Computed values

[r2SCAN+rVV10] atomic S adsorbate on dimer-reconstructed Si(100)-(2×1) carrying one H per dimer atom, coverage of 0.85 nm⁻² (remark: a bond of the surface opens): shortest bond from adsorbate S to surface Si = 2.16 Å
[r2SCAN+rVV10] EtSH adsorbed on bare Si0.5Ge0.5(100), with buckled dimers (p(2×2)), 0.82 intact molecules per nm² (remark: one random arrangement of the alloy): shortest bond from adsorbate S to surface Si = 2.31 Å, largest change in S-H bond length on adsorption = 0.029 Å